First-principles data

otherwise H-passivated Si(001)-2×1 surface, reaction SiCl4(g) → SiCl3* + Cl* (dissociative adsorption) at the two atoms of one dimer (bare Si and bare Si), 2.36 nm² surface cell; transition-state theory on HSE06-D3(BJ)//r2SCAN+rVV10 (remark: r2SCAN+rVV10 missed its lab check on barriers); log10 of the rate of crossing the barrier in s⁻¹ (from the gas at 1 Torr, per free site, 400 °C) 2.8; log10 of the rate of crossing the barrier in s⁻¹ (from the gas at 1 Torr, per free site, 600 °C) 2.6; log10 of the rate of crossing the barrier in s⁻¹ (from the gas at 1 Torr, per free site, 800 °C) 2.5; log10 of the rate of crossing the barrier in s⁻¹ (from the gas at 1 Torr, per free site, 1000 °C) 2.5; log10 of the rate constant of crossing the barrier in s⁻¹ (from the adsorbed state, 400 °C) 9.8; log10 of the rate constant of crossing the barrier in s⁻¹ (from the adsorbed state, 600 °C) 10.3
amorphous SiO2 surface with 1.4 free OH/nm², etch step (*O)3SiF + HF(g) → (*O)2SiF2 + *OH (HF breaking the Si-O back bond), cleavage of the 1.66 Å bond of the Si initially coordinated by F at 1.58 Å and O at 1.62, 1.64 and 1.66 Å, cell area 1.45 nm²; transition-state theory on rev-vdW-DF2//r2SCAN+rVV10 (remark: r2SCAN+rVV10 missed its lab check on barriers; one patch of a glass that a learned potential made; one site of one small amorphous model; the surface is metastable, as it has a lower form); log10 of the rate of crossing the barrier in s⁻¹ (from the gas at 1 Torr, per free site, 25 °C) -3.5; log10 of the rate of crossing the barrier in s⁻¹ (from the gas at 1 Torr, per free site, 250 °C) -1.0; log10 of the rate of crossing the barrier in s⁻¹ (from the gas at 1 Torr, per free site, 600 °C) 0.4; log10 of the rate constant of crossing the barrier in s⁻¹ (from the adsorbed state, 25 °C) 0.1; log10 of the rate constant of crossing the barrier in s⁻¹ (from the adsorbed state, 250 °C) 5.2; log10 of the rate constant of crossing the barrier in s⁻¹ (from the adsorbed state, 600 °C) 7.9
NH2/NH-terminated β-Si3N4(0001) (6.0 NH2/nm², 6.0 NH/nm²), etch step (*N)ZrF3 + HF(g) → *NH + ZrF4(g) (HF breaking the last Zr-N back bond; once the site has reacted with 2 HF; Zr in place of the reacting Si atom; the site also has a dative bond to *NH2), 1.50 nm² surface cell; transition-state theory on HSE06-D3(BJ)//r2SCAN+rVV10 (remark: r2SCAN+rVV10 missed its lab check on barriers; the products lie above the transition state); log10 of the rate of crossing the barrier in s⁻¹ (from the gas at 1 Torr, per free site, 250 °C) -1.3; log10 of the rate of crossing the barrier in s⁻¹ (from the gas at 1 Torr, per free site, 600 °C) 0.2
otherwise H-passivated Si(001)-2×1 surface, reaction Ge2H6(g) → GeH3* + GeH3* (dissociative adsorption; GeH3 goes to the Ge atom and GeH3 to the Si atom) at neighbouring atoms of two dimers in one row (bare Si and bare Ge), 2.36 nm² surface cell; transition-state theory on HSE06-D3(BJ)//r2SCAN+rVV10 (remark: r2SCAN+rVV10 missed its lab check on barriers); log10 of the rate of crossing the barrier in s⁻¹ (from the gas at 1 Torr, per free site, 400 °C) 1.8; log10 of the rate of crossing the barrier in s⁻¹ (from the gas at 1 Torr, per free site, 600 °C) 1.8; log10 of the rate of crossing the barrier in s⁻¹ (from the gas at 1 Torr, per free site, 800 °C) 1.8; log10 of the rate of crossing the barrier in s⁻¹ (from the gas at 1 Torr, per free site, 1000 °C) 1.9; log10 of the rate constant of crossing the barrier in s⁻¹ (from the adsorbed state, 400 °C) 7.9; log10 of the rate constant of crossing the barrier in s⁻¹ (from the adsorbed state, 600 °C) 8.9
H-covered Ge(111), reaction SnCl4(g) + H* → SnCl3* + HCl(g) (exchange with a surface group; the two bonds swap partners) at a surface Ge atom, 1.25 nm² cell; transition-state theory on rev-vdW-DF2//r2SCAN+rVV10 (remark: not checked against measurements; a lower path may exist); log10 of the rate of crossing the barrier in s⁻¹ (from the gas at 1 Torr, per free site, 300 °C) -6.8; log10 of the rate of crossing the barrier in s⁻¹ (from the gas at 1 Torr, per free site, 400 °C) -5.4; log10 of the rate of crossing the barrier in s⁻¹ (from the gas at 1 Torr, per free site, 500 °C) -4.4; log10 of the rate constant of crossing the barrier in s⁻¹ (from the adsorbed state, 300 °C) 2.1; log10 of the rate constant of crossing the barrier in s⁻¹ (from the adsorbed state, 400 °C) 3.7; log10 of the rate constant of crossing the barrier in s⁻¹ (from the adsorbed state, 500 °C) 4.9